Computed values

DFT-r2SCAN predicts that an In atom (bonded to 4 O; to 5 O without the defect; 3.63 Å from the defect) at interstitial H (charge +1; as a hydroxyl; nearest metals Ga at 2.4 Å, In at 2.7 Å, Ga at 3.0 Å, Ga at 3.0 Å and In at 3.1 Å) in a-In-Ga-O (cation ratio In:Ga = 1:1) (remark: not checked against measurements; a learned potential made the glass; without the cell's charged background, about 0.2 eV higher per unit of positive charge; with the core hole its sign may differ) has a ΔEB(In 1s, initial state) with respect to the pristine-film In average of 0.45 eV and an initial-state In 1s core-level binding energy shift relative to the same atom in the defect-free structure of 0.11 eV.
DFT-r2SCAN gives the Ti dopant in an asymmetrical Σ9 [1-10] (111)/(-1-15) tilt grain boundary of FCC Cu (Cu substitutional site, 3.2 Å off the boundary plane, 1 solute/1.00 nm²) (remark: this method missed its lab check) a segregation energy relative to a substitutional site in bulk Cu (negative = favorable segregation) of -0.24 eV.
PBE0-D3(BJ)/SMD//B3LYP-D4 gives aqueous Si–N bond cleavage in Si(NHSiH3)2(OH)-NHSiH3 (Si3N4 cluster model) by H2O with the assistance of NH3 (explicit solvation by 3 further H2O, 1 mol dm⁻³ etchant, by an associative mechanism) (remark: this method missed its lab check) a ΔG(INT3, adduct) vs. separated reactants at 25 °C of 39.6 kJ/mol and a Gibbs free energy of the product complex relative to the separated reactants at 25 °C of -14.9 kJ/mol.
r2SCAN + dilute-defect thermodynamics gives a V_Si center in YSi [No. 63] (remark: this method missed its lab check on diffusion in compounds; uses lower magnetic states in which it wasn't relaxed) an effective formation energy at 300 °C in the stoichiometric crystal of 2.08 eV, an effective defect formation energy E_f,eff from the local Arrhenius slope of concentration at 300 °C, off-stoichiometric with 0.2 at.% excess Si of 3.45 eV and an effective defect formation energy E_f,eff from the local Arrhenius slope of concentration at 300 °C, off-stoichiometric with 0.2 at.% excess Y of 0.00 eV.